Calculations on tetragonal (P42/nmc) Hf0.25Zr0.75O2 with Ce on 3.12% of the cation sites (stress-free, one quasi-random Zr24Hf7CeO64 cell) with DFT-LDA (remark: not checked against measurements) yield a calculated band gap (counting any defect levels) of 2.59 eV. Calculations on the tetragonal (P42/nmc) phase of ZrO$_2$ doped with Zn on 3.12% of cation sites, with 1.56% of the O sites vacant for charge compensation (ε$_{xx}$ = ε$_{yy}$ = +2% referred to the polar phase's (111) plane, this phase's own lowest-energy orientation, one SQS realization, Zr$_{31}$ZnO$_{63}$) with DFT-LDA (remark: not checked against measurements; the tetragonal cell is distorted, and is tetragonal only on average) yield a calculated band gap (counting any defect levels) of 3.80 eV.